First-principles data

am-InGaZnO4, O atom (of a hydroxyl; neighbours In at 2.14 Å (which has 6 O), Zn at 2.21 Å (6 O); H at 0.981 Å; 0.98 Å from the defect) at interstitial H (charge +1; as a hydroxyl; nearest metals Zn at 2.5 Å, Zn at 2.5 Å, In at 2.6 Å, In at 2.8 Å and In at 3.1 Å) by DFT-r2SCAN (remark: not checked against measurements; a learned potential made the glass; includes a lasting rearrangement of the glass; without the cell's charged background, about 0.2 eV higher per unit of positive charge; with the core hole its sign may differ) → O 1s binding energy shift in the initial-state approximation, relative to the O mean in the pristine film 0.24 eV, change in the atom's initial-state O 1s binding energy on introducing the defect 0.76 eV